First-principles data

At the hybrid DFT (HSE06) level, intermetallic Pt2PdAl (Fmmm) shows a density of states within about 0.2 eV of the Fermi level of 0.410 states/eV per atom.
According to DFT (PBEsol), intermetallic CaCuZnAl (R3m) has a density of states within about 0.2 eV of the Fermi level of 0.418 states/eV per atom, a mean Fermi velocity of 6.637 10⁵ m/s, a shear modulus (Hill average) of 34.95 GPa, a Young's modulus (Hill average) of 87.09 GPa, an elastic constant C11 of 152.3 GPa and an elastic constant C12 of 45.15 GPa.
At the DFT (r2SCAN) level, intermetallic LuRuZn2 (I4/mmm) shows a density of states within about 0.2 eV of the Fermi level of 0.362 states/eV per atom, a mean Fermi velocity of 6.346 10⁵ m/s, a Drude plasma energy (mean over directions) of 5.072 eV, a Drude plasma energy (in the basal plane) of 5.353 eV, a Drude plasma energy (along c) of 4.459 eV and a resistivity times mean free path, ρλ (mean over directions) of 12.91 10⁻¹⁶ Ω m².
According to rVV10, intermetallic NbPd2 (Immm) has a density of states within about 0.2 eV of the Fermi level of 0.664 states/eV per atom and a mean Fermi velocity of 5.063 10⁵ m/s.
At the rVV10 level, intermetallic HfPd2Au (I4/mmm) shows a density of states within about 0.2 eV of the Fermi level of 0.329 states/eV per atom and a mean Fermi velocity of 6.021 10⁵ m/s.
At the hybrid DFT (HSE06) level, Pt4SiP (R-3m) (on the lattice of Rh4SiP) shows a density of states within about 0.2 eV of the Fermi level of 0.630 states/eV per atom.
At the DFT (PBEsol) level, tungsten titanium carbide (WTi3C4) (Amm2) shows a density of states within about 0.2 eV of the Fermi level of 0.429 states/eV per atom, a shear modulus (Hill average) of 63.62 GPa, a Young's modulus (Hill average) of 172.0 GPa, a Poisson's ratio (Hill average) of 0.352, a longitudinal speed of sound in a polycrystal of 6.753 km/s and a transverse speed of sound in a polycrystal of 3.231 km/s.
At the DFT (PBEsol) level, cadmium oxide (Fm-3m) (+2.4% biaxial strain in the (001) plane) shows a density of states within about 0.2 eV of the Fermi level of 0.178 states/eV per atom, a mean Fermi velocity of 2.359 10⁵ m/s, an energy relative to the unstrained cell of 8.709 meV/atom and a mean in-plane stress, positive in tension of 4.330 GPa.
At the SCAN+rVV10 level, PbGe8C (R3m) (remark: doubtful) shows a density of states within about 0.2 eV of the Fermi level of 0.090 states/eV per atom.
At the DFT (r2SCAN) level, intermetallic NbW2 (Cmme) shows a density of states within about 0.2 eV of the Fermi level of 0.459 states/eV per atom, a Drude plasma energy (mean over directions) of 6.334 eV and a resistivity times mean free path, ρλ (mean over directions) of 9.797 10⁻¹⁶ Ω m².
At the r2SCAN+SOC level, Ti2V3 (Fmmm) shows a density of states within about 0.2 eV of the Fermi level of 1.609 states/eV per atom.
According to DFT (PBEsol), CaLaZn3In (P3m1) has a density of states within about 0.2 eV of the Fermi level of 0.804 states/eV per atom, a shear modulus (Hill average) of 26.05 GPa, a Young's modulus (Hill average) of 66.37 GPa, an elastic constant C11 of 97.76 GPa, an elastic constant C12 of 28.69 GPa and an elastic constant C13 of 37.03 GPa.
According to DFT (r2SCAN), Cu3SbS4 (P-43m) has a density of states within about 0.2 eV of the Fermi level of 0.225 states/eV per atom.
At the HISS+SOC level, intermetallic Au3Cu5 (Cmmm) (+2.4% biaxial strain in the (001) plane, other dimensions held) shows a density of states within about 0.2 eV of the Fermi level of 0.217 states/eV per atom, an energy relative to the unstrained cell of 13.88 meV/atom and a mean in-plane stress, positive in tension of 6.136 GPa.
According to HISS, intermetallic AgSn4 (I4/mmm) (remark: doubtful) has a density of states within about 0.2 eV of the Fermi level of 0.351 states/eV per atom.
At the hybrid DFT (HSE06) level, In2B2AsSb3 (Pmm2) shows a density of states within about 0.2 eV of the Fermi level of 0.056 states/eV per atom.